DFT (PBEsol) predicts that the Σ31 (651)[-111] symmetric tilt grain boundary in fcc Al (remark: the same calculation in r2SCAN missed its lab check) has an EGB of 0.449 J m⁻².

PBE0-D3(BJ) on r²SCAN+rVV10 geometries gives the reaction Si-O + H2O → Si-OH + H-O of one molecule with one Si-O bond in amorphous Si4O5N2 (at one 1.62 Å bond picked as typical, with the attacked Si bonded to 3 O and 1 N, and the leaving O to 2 Si at an angle of 124° to the bond) (remark: a learned potential made the glass; the attacked bond doesn't fully break; a higher saddle may lie on the way) a computed Eg(Γ) at the transition state of 6.55 eV.

TASK predicts that V_O near the a-HfO2/a-InGaZn4O7 interface (a-HfO2 side, 3.1 Å from interface 2, local coordination 3 Hf + 1 Zn) (remark: one site in one model; a nearby site is lower; a lower state of another sort isn't counted; not converged with the cell's size; a lower structure may be missing; the same calculation in HSE06 missed its lab check) has an effective correlation energy U_eff at charge state +1 of -0.70 eV.

harmonic transition-state theory on optB88-vdW//rev-vdW-DF2 predicts that the reaction Ti(CH3NCH2)* → Ti* + CH3NCH2* on Si-terminated C49-TiSi2(021) (axes a < c < b) (remark: the same calculation in rev-vdW-DF2 missed its lab check on barriers; the surface itself rearranges) has a 200 °C forward rate constant, log10(k/s⁻¹) of -0.5, a 300 °C forward rate constant, log10(k/s⁻¹) of 1.7, a 400 °C forward rate constant, log10(k/s⁻¹) of 3.2 and a log10(k_rev/s⁻¹) at 300 °C, per site at unit coverages of 6.6.

HISS + one-dimensional multiphonon theory with HSE06 coupling gives the Sr_Ga defect in hexagonal GaN (net magnetization 2 μB (q = +1), 1 μB (q = 0)) (remark: such values missed their lab check badly, and real capture can be far faster) a hole trapping cross-section at 300 K, direct multiphonon mechanism, trap charge 0 before capture of 6.6e-15 cm².

ωB97X-D3(BJ) predicts that the complex of Cu(SiCl3) with SiCl4 resulting from gas-phase silyl group transfer between CuCl and Si2Cl6 (S = 0) has a separation of the silicon and chlorine atoms between which the reaction forms a bond of 2.00 Å and a Si–Cl Mayer BO (bond made in the reaction) of 1.32.

r2SCAN meta-GGA gives interstitial Co in amorphous Si2N2O (charge state q = +1, arithmetic mean over cells) (remark: a learned potential made the glass; the guest binds to a flaw of the glass in some cells) a Bader atomic charge of Co at the migration starting point of 0.72 e, a total spin magnetic moment at the initial NEB endpoint of 2 μB, a nearest-neighbor distance of Co in the initial state of migration of 1.99 Å and an E_strain of the glass (initial state of migration) of 0.55 eV.

DD-PBE0 predicts that a single N-for-O substitution in an amorphous oxide with cation composition In:Ga:Zn = 1:4:1 (O site, d(Ga–O) = 1.81, 1.93, 1.94 Å in the defect-free cell) (remark: a learned potential made the glass; not checked against measurements, and a related check on crystals missed; one site in one model; includes a lasting rearrangement of the glass) has an Ec − ε(+/-) of 1.89 eV and an ε(+/-) − Ev of 2.45 eV.

r²SCAN+rVV10 gives an inhibitor layer of hexanethiol (bound by HexSH → C6H13S* + ½ H2) on bare Ru(0001) (1.57 nm² cell) (remark: this method missed its lab check on layers' densities and losses) a saturation density of molecules, until sites are exhausted or further molecules bind over 2.0 eV more weakly than the first of 5.7 molecules per nm².

rev-vdW-DF2 predicts that an ordered monolayer of the thiol C6HF5S (R-SH → RS* + ½ H2, R = pentafluorophenyl) on clean Au(111) single-crystal surface (Γ = 3.43 molecules nm⁻², 2/cell) (remark: not checked against measurements; without the herringbone reconstruction) has a substrate workfunction (WF) before SAM deposition of 5.47 eV.

r2SCAN meta-GGA predicts that an O atom (bonded to 1 In, 1 Ga and 2 Zn; 2.84 Å from the defect) at an O vacancy (charge +2; the missing O was bonded to 1 In, 1 Ga and 2 Zn; nearest metals Ga at 2.0 Å, Zn at 2.1 Å, Zn at 2.2 Å, In at 2.4 Å and Ga at 3.5 Å) in amorphous InGaZnO4 (remark: such values missed their lab check; a learned potential made the glass) has a ¹⁷O quadrupole coupling constant (C_Q) of -2.96 MHz and a η (EFG) of 0.67.

ωB97M-V//ωB97X-D3(BJ) gives the gas-phase dissociation n-C3F7I⁺ → n-C3F7⁺ + I (parent molecule: heptafluoro-1-iodopropane) (remark: not checked against measurements) a ΔE of dissociation at 0 K of 1.15 eV.